Simulation summary

low quartz (SiO2), C_Si-Na_i associate, charge 0, C1 symmetry, local vibrational mode: the 2nd highest of 2, in a phonon gap by r²SCAN (remark: may lie within the host's longitudinal optical band) => fractional contribution of a nearby silicon atom to the kinetic energy of the mode (3rd highest of 3 such contributions) 0.06, vibration angle of the defect's C atom with respect to the c-axis 59 deg
monoclinic HfO2, S_O-H_i associate, charge -1, at a 3-fold site of O, C1 symmetry, local vibrational mode: the 3rd highest of 3 by r²SCAN => fractional contribution of the defect's hydrogen atom to the kinetic energy of the mode 0.89, modal KE fraction (O neighbour, 2.28 Å from defect H) 0.06
diamond cubic Si in No. 227, Pt_Si-F_i associate, charge +1, Cs but nearly C3v symmetry, local vibrational mode: the only one found about its light atoms, mainly a stretch of Si-F by r²SCAN (remark: further local modes may be missing) => fractional contribution of the defect's fluorine atom to the kinetic energy of the mode 0.60, squared amplitude of the normalized mass-weighted eigenvector on a Si atom 1.63 Å from the defect F 0.39, angular deviation from ⟨111⟩ of the motion of the fluorine atom in the defect 1 deg
4H-SiC in No. 186, P_Si-H_i associate, 4H polytype, charge 0, Cs symmetry, local vibrational mode: the 2nd highest of 5 by r²SCAN => fractional contribution of the defect's hydrogen atom to the kinetic energy of the mode 0.95, greater of the fractional contributions to the mode kinetic energy from the 2 C neighbours 1.84 Å away from the P of the defect 0.02, fraction of the mode's kinetic energy on a C atom 1.84 Å from the defect's P atom (smaller fraction of 2 such atoms) 0.02, vibration angle of the defect's H atom with respect to the c-axis 90 deg
monoclinic indium gallium zinc oxide InGaZnO4 in No. 10, Hf_In-O_i associate, Ga and Zn ordered in rows, charge +1, C1 but nearly Cs symmetry, local vibrational mode: the only one, mainly a stretch of O-O by r²SCAN => fractional contribution to the kinetic energy of the mode from one oxygen atom located 1.45 Å from the defect oxygen 0.53, fractional contribution of the defect's oxygen atom to the kinetic energy of the mode 0.47
wurtzite GaN, Be_Ga-O_N associate, charge 0, C3v symmetry, local vibrational mode: the highest of 4, 2-fold degenerate by r²SCAN (remark: may lie within the host's longitudinal optical band) => fractional contribution of the defect's beryllium atom to the kinetic energy of the mode 0.38, fraction of the mode's kinetic energy on an N atom 1.73 Å from the defect's Be (larger fraction of 2 such atoms) 0.09, proportion of the vibrational mode's kinetic energy carried by an N neighbour 1.73 Å away from the Be of the defect (lesser share of 2 such neighbours) 0.09, modal KE fraction (N neighbour, 1.74 Å from defect Be) 0.08
α-Al2O3 in R-3c, F on O's site next to interstitial H, charge -2, C1 symmetry, local vibrational mode: the 3rd highest of 3, a bend or wag of H across its bonds to Al and Al by r²SCAN => fractional contribution of the defect's hydrogen atom to the kinetic energy of the mode 0.79, vibration angle of the defect's H atom with respect to the c-axis 89 deg
beta-Si3N4, Mg_Si-Mg_Si associate, charge -2, C1 symmetry, local vibrational mode: the 2nd highest of 2 found about its light atoms, mostly of atoms other than the defect's Mg by r²SCAN (remark: the defect has a further local mode, which wasn't calculated; further local modes may be missing) => modal KE fraction (N neighbour, 1.92 Å from defect Mg) 0.66, fraction of the mode's kinetic energy on a nearby Si atom (larger contribution of 2 such atoms) 0.09, fractional contribution of a nearby silicon atom to the kinetic energy of the mode (lesser of 2 such contributions) 0.06, modal KE fraction (N neighbour, 1.94 Å from defect Mg) 0.03
cubic GaAs, Si_As-H_i associate, charge 0, nearly C3v symmetry, local vibrational mode: the 2nd highest of 6, an asymmetric Ga-Si-Ga stretch by r²SCAN => fractional contribution of the defect's silicon atom to the kinetic energy of the mode 0.78, greater of the fractional contributions to the mode kinetic energy from the 2 Ga neighbours 2.37 Å away from the Si of the defect 0.10, fraction of the mode's kinetic energy on a Ga atom 2.37 Å from the defect's Si atom (smaller fraction of 2 such atoms) 0.09, fractional contribution of the defect's hydrogen atom to the kinetic energy of the mode 0.03, angular deviation from ⟨110⟩ of the motion of the silicon atom in the defect 2 deg
bixbyite In2O3, Ga_In-H_i associate, charge +1, C1 symmetry, local vibrational mode: the 2nd highest of 4, a bend or wag of H across its bond to O by r²SCAN => fractional contribution of the defect's hydrogen atom to the kinetic energy of the mode 0.95, modal KE fraction (O neighbour, 0.98 Å from defect H) 0.03, angular deviation from ⟨100⟩ of the motion of the hydrogen atom in the defect 27 deg